Computed values

| formula | symmetry | system | functional | remark | result |
|---|---|---|---|---|---|
| PbTe₂ | Pnnm | (001)-oriented surface, 11.8 Å thick film | TASK | - | ionization potential 4.34 eV |
| Mo₃TaTi | Fmm2 | (100)-oriented surface, 9.5 Å thick film | HSE06 | doubtful: it includes the strain energy of another functional's geometry | surface energy σ 3.25 J/m2 |
| V2Co5Ni | I4/mmm | - | PBEsol | - | magnetic moment per atom 0.12 μB per atom |
| Sc4PdCu2Ga | R-3m | neutral Cu vacancy, 32-atom cell, from the pure elements | PET-OMAD-S (machine-learned potential) | - | formation energy E_f 0.94 eV |
| CaMgMo₂O₈ | P2 | - | r2SCAN | - | cell volume per atom 11.9 Å³ per atom |
| AgPt₂Sc₄Zn | R3̄m | (112̄0)-oriented surface, 9.3 Å thick film | HSE06 | - | calculated band gap Eg 0.00 eV |
| In4Al3GaN2As6 | Cm | - | PBEsol | - | density of states N(E) averaged over approximately EF ± 0.4 eV 0.067 states/eV per atom; energy relative to the composition-weighted average of In₂Al₂NAs₃ and In₂Ga₂NAs₃ in their Pmm2 forms 0.816 meV atom⁻¹ |
| Cs₂MgSn | Cmcm | - | HSE06 | - | mass density 3.509 g/cm^3; mean nearest-neighbour (NN) spacing 3.445 Å; cell length a 12.19 Å; unit cell dimension b 9.137 Å; lattice parameter c 6.946 Å; mean nearest-neighbour (NN) distance of tin for a coordination number of 2 2.792 Å |